Calculated properties

| crystal | symmetry | system | theory | remark | highest spin magnetic moment among all atomic sites [μB] |
|---|---|---|---|---|---|
| TiIr₂RhAl₄(112̄0) slab | R3̄m | thickness t = 8.5 Å | r²SCAN | not the ground state; doubtful | 0.313 |
| CsTiTe₂ | C2/c | - | r2SCAN+D3(BJ) | - | 0.968 |
| Ca₂VO₄ | - | (010)-oriented film, ~14 Å thick, indexed on the ordered crystal's axes | HSE | - | 0.855 |
| Mg₂OS | Pmmn | neutral magnesium self-interstitial (Mgᵢ), 32-site supercell | LDA | - | 0.000 |